Computed values

When a C atom (in C8H24N4O3Ta; bonded to 3 H and N; one of 7 alike) of the adsorbed product of the step O-Ta(NMe2)4* + O3 → O-Ta(NMe2)3(NMeCH2-OOOH)* (earlier: Ta(NMe2)5 binds at O-H and loses NMe2 as HNMe2) on hydroxylated α-cristobalite SiO<sub>2</sub>(101) (single silanols, 4.9 OH/nm²) (adsorption density 0.61 nm⁻²) is calculated with r2SCAN ΔSCF on r2SCAN+rVV10 geometries (remark: not checked against measurements; the product may have lower forms), the core-level C 1s binding-energy shift (relative to C bonded to 3 H and N in gaseous Ta(NMe2)5) is 0.38 eV, the initial-state part of the C 1s shift (relative to C bonded to 3 H and N in gaseous Ta(NMe2)5) is 0.91 eV and the final-state (screening) part of the C 1s shift (relative to C bonded to 3 H and N in gaseous Ta(NMe2)5) is -0.53 eV.